Computed values

* Sc2Rh5AuB2 (scandium rhodium gold boride) [P4/mmm, tetragonal]: r²SCAN calculated density 9.69 g/cm3, formation energy with respect to competing phases 62 meV/atom, cohesive energy 5.80 eV per atom, Fermi-level density of states 0.05 per eV per atom
* RuI2F4 [C2/m, monoclinic]: r²SCAN+rVV10 calculated density 5.32 g/cm3, formation energy with respect to competing phases 37 meV/atom, cohesive energy 3.23 eV per atom
* cubic perovskite CsHgF3 [Pm-3m, cubic]: r²SCAN+rVV10 calculated density 6.85 g/cm3, formation energy with respect to competing phases -16 meV/atom, cohesive energy 3.09 eV per atom
* K3BO3 [Cmcm, orthorhombic]: GGA-PBE calculated density 2.12 g/cm3, formation energy with respect to competing phases 24 meV/atom, cohesive energy 4.49 eV per atom
* ZnCN2 [I-42d]: r²SCAN calculated density 3.35 g/cm3, formation energy with respect to competing phases -131 meV/atom, cohesive energy 4.81 eV per atom
* U4Rh2C3 [P4/mmm]: GGA-PBE calculated density 13.64 g/cm3, formation energy with respect to competing phases 49 meV/atom, cohesive energy 6.94 eV per atom, Fermi-level density of states 1.83 per eV per atom
* Rb2NiPtF6 (rubidium nickel platinum fluoride) [P4/mmm, tetragonal]: r²SCAN+U calculated density 5.92 g/cm3, formation energy with respect to competing phases 183 meV/atom
* Sr2InTaO6 (strontium indium tantalum oxide) [R-3, rhombohedral]: r²SCAN calculated density 7.00 g/cm3, formation energy with respect to competing phases 6 meV/atom, cohesive energy 6.07 eV per atom
* NiWO4 [P2/c]: r²SCAN calculated density 8.00 g/cm3
* RbZnSb (rubidium zinc antimonide) [P63/mmc, hexagonal]: GGA-PBE calculated density 4.34 g/cm3, formation energy with respect to competing phases -100 meV/atom, cohesive energy 1.92 eV per atom
* CsBeF3 (cesium beryllium fluoride) [Pnma, orthorhombic]: r²SCAN+rVV10 calculated density 3.78 g/cm3, formation energy with respect to competing phases 5 meV/atom, cohesive energy 4.88 eV per atom
* TbBi2O4I [P4/mmm, tetragonal]: r²SCAN+rVV10 calculated density 8.71 g/cm3, formation energy with respect to competing phases -73 meV/atom
* Ti2CO [Fd-3m, cubic]: r²SCAN calculated density 5.14 g/cm3, formation energy with respect to competing phases -66 meV/atom, cohesive energy 6.91 eV per atom, Fermi-level density of states 0.34 per eV per atom
* TlCdO2Cl [Pmmn]: rev-vdW-DF2 calculated density 6.61 g/cm3, formation energy with respect to competing phases 99 meV/atom
* Rb2Li5B7O14 [Ama2]: r²SCAN calculated density 2.75 g/cm3, formation energy with respect to competing phases -1 meV/atom, cohesive energy 5.83 eV per atom
* Zr-Co-Be compound ZrCo3Be2 [P6/mmm, hexagonal]: GGA-PBE calculated density 6.93 g/cm3, cohesive energy 5.11 eV per atom, Fermi-level density of states 1.03 per eV per atom